Calculations on Ru5Co2 (C2/m) (spins parallel) with PBEsol yield a magnetization M of 0.4 μ_B/atom.
With HSE06, we obtain for wurtzite CdS (P63mc) a calculated electronic band gap of 2.2 eV. Experimentally, it has a band gap of 2.5 eV (298 K).
With HSE06, we obtain for rhombohedral Br6 In2 Rb1 Y1 (R3) (under biaxial strain of -0.8% in the (10-10) plane) a cell volume per atom of 41 Å³/atom.
Calculations on monoclinic Cd1 Ga4 Sb4 Se1 (Cm) with r²SCAN yield a hole effective mass mh* harmonically averaged over directions of 0.066 m_e.
With HSE06, we obtain for CoN (F-43m) (+2% biaxial strain in the (110) plane) a calculated electronic band gap of 0.0 eV.
With HSE06, we obtain for rhombohedral Cr1 Sb2 Se6 (R3) (remark: doubtful: it includes the strain energy of another functional's geometry) a formation energy from the elements of -0.2 eV per atom.
Calculations on rhombohedral C1 O1 Te1 (R3m) with r²SCAN (remark: doubtful: it includes the strain energy of another functional's geometry) yield a formation energy from the elements of -0.1 eV per atom.
With r²SCAN, we obtain for monoclinic Cr3 Ru7 (C2/m) an electronic density of states near the Fermi level (within about 0.2 eV) of 1.115 states/eV per atom.
With MS-PBEl, we obtain for tetragonal Ba1 Hf1 Se3 (I4/mcm) (remark: doubtful: it includes the strain energy of another functional's geometry) a formation energy from the elements of -1.6 eV per atom.
Calculations on rhombohedral Rh4 S3 Sb4 Se1 (R3) (under biaxial strain of -1.5% in the (0001) plane) with SevenNet-l3i5 (machine-learned potential) yield a cell volume per atom of 19 Å³/atom.
Calculations on 36H-SiC (P3m1) (-2.25% biaxial strain in the (0001) plane) with HSE06 (remark: doubtful: the cell may not be fully relaxed) yield a calculated lowest direct band-gap energy E_dir of 3.901 eV. In the lab, unstrained SiC (cubic, F-43m) shows a smallest direct gap of 6.0 eV (300 K).
Calculations on tetragonal B2 Ca1 Se4 (I4/m) with RPA@r2SCAN yield a formation energy from the elements of -0.7 eV per atom.